We ran harmonic transition-state theory on RPBE//rev-vdW-DF2 on CH2CHCHCH2O* + O* → CH2CHCCH2O* + OH* on Ru(10-11) and found that its log10 of the forward rate constant in s⁻¹ (200 °C, per site at unit coverages) is 1.2, its log10 of the forward rate constant in s⁻¹ (300 °C, per site at unit coverages) is 3.4, its log10 of the forward rate constant in s⁻¹ (400 °C, per site at unit coverages) is 4.9 and its log10 of the backward rate constant in s⁻¹ (300 °C, per site at unit coverages) is 4.7. We ran harmonic transition-state theory on rev-vdW-DF2 on the surface reaction CH3C(CH3)OH_ads → CH3C(CH3)O_ads + H_ads on single-crystal Rh(111) (remark: this method missed its lab check on barriers) and found that its log10 of the forward rate constant in s⁻¹ (200 °C) is 7.6, its log10 of the forward rate constant in s⁻¹ (300 °C) is 8.5, its log10 of the forward rate constant in s⁻¹ (400 °C) is 9.2 and its log10 of the backward rate constant in s⁻¹ (300 °C, per site at unit coverages) is 5.0. When the surface reaction CH3CHOH_ads → CH3CHO_ads + H_ads on single-crystal Co(0001) is calculated with harmonic transition-state theory on rev-vdW-DF2 (remark: this method missed its lab check on barriers), the log10 of the forward rate constant in s⁻¹ (200 °C) is 8.4, the log10 of the forward rate constant in s⁻¹ (300 °C) is 9.3, the log10 of the forward rate constant in s⁻¹ (400 °C) is 10.0 and the log10 of the backward rate constant in s⁻¹ (300 °C, per site at unit coverages) is 2.8. When the reaction MoF6* → MoF5* + F* on Mo(110) precovered with 10.7 NH per nm² (1.12 nm² cell) is calculated with harmonic transition-state theory on rev-vdW-DF2 (remark: this method missed its lab check on clean surfaces' barriers; DFT didn't follow the whole path; may be too fast, as any rise to the separated fragments isn't counted), the log10 of the forward rate constant in s⁻¹ (200 °C) is 2.7, the log10 of the forward rate constant in s⁻¹ (300 °C) is 4.1 and the log10 of the forward rate constant in s⁻¹ (400 °C) is 5.1. We ran harmonic transition-state theory on optB88-vdW//rev-vdW-DF2 on the CH3OH* fragmentation step giving CH3* + OH* on an Ir(111) slab (remark: the same calculation in rev-vdW-DF2 missed its lab check on barriers) and found that its log10 of the forward rate constant in s⁻¹ (200 °C) is -8.4, its log10 of the forward rate constant in s⁻¹ (300 °C) is -4.6, its log10 of the forward rate constant in s⁻¹ (400 °C) is -1.9, its log10 of the backward rate constant in s⁻¹ (300 °C, per site at unit coverages) is -5.7 and its log10 of the reaction probability per collision from the gas (300 °C) is -15.1. We ran harmonic transition-state theory on r²SCAN+rVV10//rev-vdW-DF2 on the reaction SiHBr2* → SiBr2* + H* on Si-terminated hexagonal MoSi2(10-11) (remark: the same calculation in rev-vdW-DF2 missed its lab check on barriers; the surface itself rearranges; no saddle, as the path falls straight to the products) and found that its log10 of the forward rate constant in s⁻¹ (200 °C) is 12.9, its log10 of the forward rate constant in s⁻¹ (300 °C) is 12.8 and its log10 of the forward rate constant in s⁻¹ (400 °C) is 12.8. We ran harmonic transition-state theory on rev-vdW-DF2 on Al(CH3)2BrCl(ads) → Al(CH3)2Br(ads) + Cl(ads) on Al-terminated γ-TiAl(110) (remark: this method missed its lab check on barriers; no saddle, as the path falls straight to the products) and found that its log10 of the forward rate constant in s⁻¹ (200 °C) is 6.3, its log10 of the forward rate constant in s⁻¹ (300 °C) is 7.3, its log10 of the forward rate constant in s⁻¹ (400 °C) is 8.0 and its log10 of the backward rate constant in s⁻¹ (300 °C, per site at unit coverages) is 7.3. We ran harmonic transition-state theory on RPBE//rev-vdW-DF2 on SiBr2Cl* → SiBr2* + Cl* on the Si-terminated tetragonal WSi2(112) surface and found that its log10 of the forward rate constant in s⁻¹ (200 °C) is 6.7, its log10 of the forward rate constant in s⁻¹ (300 °C) is 7.7, its log10 of the forward rate constant in s⁻¹ (400 °C) is 8.4 and its log10 of the backward rate constant in s⁻¹ (300 °C, per site at unit coverages) is 5.2. When the reaction Ti(CH3CH(CH3)O)3(NH)* + H* → Ti(CH3CH(CH3)O)2(NH)* + CH3CH(CH3)OH* on N/Ti-terminated TiN(100) is calculated with harmonic transition-state theory on RPBE//rev-vdW-DF2 (remark: the saddle is only one stage's, and another may be higher; DFT didn't follow the whole path), the log10 of the forward rate constant in s⁻¹ (200 °C, per site at unit coverages) is 1.7, the log10 of the forward rate constant in s⁻¹ (300 °C, per site at unit coverages) is 3.7, the log10 of the forward rate constant in s⁻¹ (400 °C, per site at unit coverages) is 5.2 and the log10 of the backward rate constant in s⁻¹ (300 °C, per site at unit coverages) is 7.6. When the reaction HBr* → Br* + H* on Si-terminated TiSi(210) (axes b < c < a) is calculated with harmonic transition-state theory on r²SCAN+rVV10//rev-vdW-DF2 (remark: the same calculation in rev-vdW-DF2 missed its lab check on barriers; the saddle is mainly another motion than the bond's breaking), the log10 of the forward rate constant in s⁻¹ (200 °C) is 12.8, the log10 of the forward rate constant in s⁻¹ (300 °C) is 12.8, the log10 of the forward rate constant in s⁻¹ (400 °C) is 12.9, the log10 of the backward rate constant in s⁻¹ (300 °C, per site at unit coverages) is 1.9 and the log10 of the reaction probability per collision from the gas (300 °C) is 0.0. We ran harmonic transition-state theory on rev-vdW-DF2 on *CH3CH(CH3)NCHCHNC(CH)CH3 → *CH3C(CH)NCHCHNC(CH3)CH3 + *H on the Al/Ni-terminated NiAl(110) facet (remark: this method missed its lab check on barriers) and found that its log10 of the forward rate constant in s⁻¹ (200 °C) is 3.9, its log10 of the forward rate constant in s⁻¹ (300 °C) is 5.6, its log10 of the forward rate constant in s⁻¹ (400 °C) is 6.7 and its log10 of the backward rate constant in s⁻¹ (300 °C, per site at unit coverages) is 6.8. We ran harmonic transition-state theory on optB88-vdW//rev-vdW-DF2 on the reaction Al(CH2CHCH2)(CH3)2* → Al(CH3)2* + CH2CHCH2* on Al/Co-terminated CoAl(110) (remark: the same calculation in rev-vdW-DF2 missed its lab check on barriers; a bond is so stretched that an adsorbate may be little more than its pieces; only an estimate, as no saddle converged) and found that its log10 of the forward rate constant in s⁻¹ (200 °C) is 12.7, its log10 of the forward rate constant in s⁻¹ (300 °C) is 12.8 and its log10 of the forward rate constant in s⁻¹ (400 °C) is 12.9. We ran harmonic transition-state theory on RPBE//rev-vdW-DF2 on the reaction Ni(CH2CHCH2)(Cp)* → Ni(Cp)* + CH2CHCH2* on Ni/Si-terminated NiSi(111) and found that its log10 of the forward rate constant in s⁻¹ (200 °C) is 9.2, its log10 of the forward rate constant in s⁻¹ (300 °C) is 10.0, its log10 of the forward rate constant in s⁻¹ (400 °C) is 10.6, its log10 of the backward rate constant in s⁻¹ (300 °C, per site at unit coverages) is -10.7 and its log10 of the reaction probability per collision from the gas (300 °C) is -4.0. When the reaction Mo((CH3)3CN)2(N(CH3)2)2* → Mo(CH3C(CH2)(CH3)N)((CH3)3CN)(N(CH3)2)2* + H* on Mo/N-terminated β-Mo2N(001) is calculated with harmonic transition-state theory on optB88-vdW//rev-vdW-DF2 (remark: the same calculation in rev-vdW-DF2 missed its lab check on barriers; the program warned about an electronic state), the log10 of the forward rate constant in s⁻¹ (200 °C) is 4.8, the log10 of the forward rate constant in s⁻¹ (300 °C) is 6.0, the log10 of the forward rate constant in s⁻¹ (400 °C) is 6.9, the log10 of the backward rate constant in s⁻¹ (300 °C, per site at unit coverages) is 3.8 and the log10 of the reaction probability per collision from the gas (300 °C) is 0.0. We ran harmonic transition-state theory on r²SCAN+rVV10//rev-vdW-DF2 on the reaction CH2NH2* → CH2* + NH2* on Cu(111) (remark: the same calculation in rev-vdW-DF2 missed its lab check on barriers) and found that its log10 of the forward rate constant in s⁻¹ (200 °C) is 0.1, its log10 of the forward rate constant in s⁻¹ (300 °C) is 2.3, its log10 of the forward rate constant in s⁻¹ (400 °C) is 3.9 and its log10 of the backward rate constant in s⁻¹ (300 °C, per site at unit coverages) is 3.9. When the reaction Cu(hfac)(vtms)* → Cu(vtms)* + hfac* on Al-terminated θ-CuAl2(001) (hfac: hexafluoroacetylacetonate, vtms: vinyltrimethylsilane, SiC5H12) is calculated with harmonic transition-state theory on optB88-vdW//rev-vdW-DF2 (remark: the same calculation in rev-vdW-DF2 missed its lab check on barriers; the barrier may be too low, as DFT didn't follow the whole path; it probably has a faster way to split), the log10 of the forward rate constant in s⁻¹ (200 °C) is 11.9, the log10 of the forward rate constant in s⁻¹ (300 °C) is 12.1, the log10 of the forward rate constant in s⁻¹ (400 °C) is 12.2 and the log10 of the reaction probability per collision from the gas (300 °C) is 0.0. We ran harmonic transition-state theory on RPBE//rev-vdW-DF2 on the reaction CHOH* → CH* + OH* on Si-terminated Mo3Si(110) and found that its log10 of the forward rate constant in s⁻¹ (200 °C) is 9.6, its log10 of the forward rate constant in s⁻¹ (300 °C) is 10.3, its log10 of the forward rate constant in s⁻¹ (400 °C) is 10.8 and its log10 of the backward rate constant in s⁻¹ (300 °C, per site at unit coverages) is -1.2.